{"formula": "gaseous pyridazine", "xc": "PBE0-D3(BJ)//ωB97X-D3(BJ)", "remark": "not checked against measurements; more diffuse functions might bind the anion more; the ion is at best metastable", "anion VDE [eV]": 0.12}